Simulation summary

| compound | symmetry | case | theory | remark | result |
|---|---|---|---|---|---|
| InGaSbAs | P3m1 | (11-20) surface plane, 6.4 Å slab | DFT (LDA) | - | mean nearest-neighbour (NN) spacing 2.537 angstrom; separation of the film's two opposite outermost atomic planes 5.078 angstrom; shortest interatomic distance 2.422 angstrom |
| delta-Ni2Al3 | - | (0001) surface plane, 19.7 Å slab | MEAM (force field) | - | γ_surf 1.17 J/m² |
| zinc-blende boron monophosphide | F-43m | (110) surface plane, 11.3 Å slab | WC | doubtful: it includes the strain energy of another functional's geometry | γ_surf 2.15 J/m² |
| PdNiSi2 | Pmc2_1 | (010) surface plane, 17.5 Å slab | DFT (PBE) | - | E_vac − E_F 4.28 eV |
| MgZnI4 | P2/m | - | rev-vdW-DF2 | - | harmonic mean of the directional hole effective masses 0.695 m₀ |
| PtNiSi2 | Pmn21 | - | DFT (PBE) | - | formation energy per atom -0.56 eV/atom |
| Hf2Se3S | Cm | sheet, 3 layers | PBE0@PBE | - | CBM depth below vacuum 4.50 eV |
| MgZn3S2Se2 | P3m1 | (11-20) surface plane, 10.0 Å slab | hybrid DFT (HSE06) | - | calculated bandgap energy 3.21 eV |
| PtAu3 | C2/m | (010) surface, 8.5 Å film | RPBE | - | DOS within ~0.2 eV of E_F 0.467 states/eV per atom |
| Al4N3P | P3m1 | (11-20) surface, 8.2 Å film | PBE+D3(BJ) | doubtful: it includes the strain energy of another functional's geometry | γ_surf 1.25 J/m² |
| InTeI | P21/c | sheet, 1 layer | PBE+D3(BJ) | - | CBM depth below vacuum 4.43 eV |
| TiCrTa2O8 | Imm2 | - | DFT (r2SCAN) | - | formation energy per atom -3.00 eV/atom |